Simulation summary

BiAu4Sr (F-43m) was studied in r2SCAN meta-GGA, where its K_0 equals 94 GPa.

Within r2SCAN meta-GGA, Ti3CNS (P-3m1) is found to have an average Bader volume per Ti atom of 8.4 Å3, an average Bader volume per C atom of 12.9 Å3, an average Bader volume per N atom of 12.0 Å3 and an average Bader volume per S atom of 18.5 Å3.

Within r2SCAN meta-GGA, TiNiIr2 (P4/mmm) is found to have a bare intraband plasma frequency ħω_p of 5.25 eV, a minimum principal-axis bare plasma energy ħω_p,min of 4.38 eV, a percentage of solar radiation absorbed by an opaque slab of 37 %, a visible transmittance T_vis at a film thickness of 10 nm of 8 %, a bandwidth of hyperbolic dispersion of 0.00 eV and a ⟨ε_2^inter⟩ (800–2500 nm) of 36.

Within r2SCAN meta-GGA, Sn2Ga6Zn (C2/m) is found to have a mean Bader effective charge Q_B of Zn of -0.12 e, a mean Bader effective charge Q_B of Ga of 0.04 e and a mean Bader effective charge Q_B of Sn of -0.06 e.